DFT results

When S on Si's site next to interstitial C in diamond cubic Si (space group Fd-3m) (charge +1, spin 1/2, about Cs symmetry) is calculated with DD-PBE0 on HSE06 geometries, the total spin population on the C atoms is 0.36 electrons, the total spin population on the S atoms is 0.01 electrons and the total spin population on the Si atoms is 0.63 electrons.
When *Al(N(CH3)2)3Cl → *Al(N(CH3)2)3 + *Cl on NiAl(110) (Al/Ni termination) is calculated with harmonic transition-state theory on rev-vdW-DF2 (remark: this method missed its lab check on barriers), the lg(k_fwd/s⁻¹) at 200 °C is 7.5, the lg(k_fwd/s⁻¹) at 300 °C is 8.6, the lg(k_fwd/s⁻¹) at 400 °C is 9.4 and the log10 of the backward rate constant in site⁻¹ s⁻¹ at 300 °C and unit coverages is 5.4.
We ran r²SCAN+rVV10 on (La, Ta)-codoped t-Hf0.5Zr0.5O2 (P42/nmc) with dopants on 3.12% and 3.12% of cation sites, respectively (zero stress, one Hf15Zr15LaTaO64 special quasirandom structure (SQS)) (remark: this method missed its lab check) and found that its energy above the polar orthorhombic phase (Pca2_1) is 46.8 meV per formula unit.
We ran HSE06 on r²SCAN geometries on an O atom (bonded to 3 Ga and 1 Zn; 3.31 Å from the defect) at an O vacancy (charge 0; the missing O was bonded to 2 In and 1 Ga; nearest metals Ga at 1.6 Å, In at 1.8 Å, In at 2.4 Å, Ga at 3.3 Å and Zn at 3.4 Å) in amorphous InGaZnO4 (cooled at 3 K/ps) (remark: such values missed their lab check; a learned potential made the glass) and found that its C_Q (e²qQ/h) of ¹⁷O is 2.87 MHz.